First-principles data

Task: estimate the DFT-LDA result for a bilayer of ZrSSe (S-Zr-Se from the bottom) on ZrSSe (Se-Zr-S from the bottom) sliding from AcB CbA to AcB AcB stacking (sites lettered from the bottom, anions in capitals) (remark: not checked against measurements; the LDA lacks long-range dispersion).
Answer: interlayer binding energy (in AcB AcB stacking) 12.28 meV/Å²

Q: What does rev-vdW-DF2 give for a stack of α-In2Se3-type In2S3 (fourfold side up), α-In2Se3-type In2S3 (fourfold side up) and α-In2Se3-type In2S3 (fourfold side down) (bottom to top) in AcBbA BaCcB CaAbC stacking (sites lettered from the bottom, anions in capitals) (remark: not checked against measurements; rough, as the gap is nearly or fully closed; this method probably binds layers somewhat too strongly)?
A: The binding energy per pair of adjacent layers is 16.03 meV/Å^2.